Calculated properties

| Formula | Symmetry | Case | Theory | Remark | Energy to form one repeat length of step edge [meV] | Step energy per unit length [meV/Å] |
|---|---|---|---|---|---|---|
| Pt | Fm-3m | step edge parallel to [011] between (100) terraces, non-reconstructed (5 -1 1) vicinal slab, 1 ML step height, 6.9 Å terrace width | LDA on rescaled PBEsol geometries | the same calculation in r2SCAN+rVV10 missed its lab check; not converged with the slab's thickness or the k-mesh | 66 | 23.9 |